First-principles data

monoclinic nickel metasilicate (NiSiO$_{3}$) (space group C2/c, no. 15) by r2SCAN+U => largest atomic moment 1.73 μB, magnetisation 0.00 T, lead of parallel spins over the best other order -1 meV per magnetic atom
defect chalcopyrite zinc aluminum telluride by an optimally tuned hybrid with spin-orbit coupling => theoretical band gap 2.65 eV
cubic Mg$_{2}$NSc$_{6}$ (space group Fm-3m, no. 225) by r2SCAN, from the Fermi surface => mean plasma frequency 1.81 eV
tetragonal CuO$_{4}$Sr$_{2}$ (space group I4/mmm, no. 139) by r2SCAN => shear modulus 67 GPa, Young's modulus 170 GPa
Cu2SiTe2Se (space group Cmc21) by r2SCAN+rVV10 => theoretical least direct gap 0.65 eV
triclinic AlKO$_{8}$Si$_{3}$ (space group P-1, no. 2) by r2SCAN => formation energy -3.05 eV per atom; vs experiment: formation enthalpy -3968.1 kJ/mol, or -3.1636 eV/atom (microcline, 298 K)
rhombohedral Gd$_{6}$O$_{12}$Te (space group R-3, no. 148) by derived from displacements and Berry phases for the dielectric response (r2SCAN) => mean frequency of the polar vibrations 211 cm⁻¹
CaHgCd2Se4 (space group I-42m), (103) surface by r2SCAN+rVV10 => surface energy 0.49 J/m²